Simulation summary

Q: What does PET-OMat-S (machine-learned potential) give for Sc4Al3Ru (Im-3m)?
A: The heat of formation is -0.50 eV/atom.

Task: estimate the PBEsol result for a film with its surfaces parallel to the (100) planes of nickel monosilicide (about 8 Å thick, with Al for the outermost Si).
Answer: mean nearest-neighbor separation 2.280 angstrom, thickness excluding van der Waals radii 6.773 angstrom and nearest-neighbour distance from a substitution site to the rest of the slab 2.337 angstrom